Simulation summary

compound & system & functional & remark & e²qQ/h for ⁶⁹Ga [MHz] \\
\hline
baddeleyite (ZrO$_{2}$) & Ga–Nb defect pair (Ga$_\text{Zr}$–Nb$_\text{Zr}$), charge -1, spin 1/2, about C1 symmetry, nucleus: Ga with 5 O at 1.93 to 2.09 Å, part of the defect, 3.15 Å from the atom with the most spin & r2SCAN on HSE06 geometries & the sign means little, as η is near 1 & 14.9 \\
monoclinic Ga$_{2}$O$_{3}$ & Ga-site Mo, charge +1, spin 1, on the Ga site with 6 O at a mean 2.00 Å, about C1 symmetry, nucleus: Ga with 4 O at 1.82 to 1.87 Å, 3.4 Å from the atom with the most spin & DD-PBE0 on HSE06 geometries & the sign means little, as η is near 1 & -22.8 \\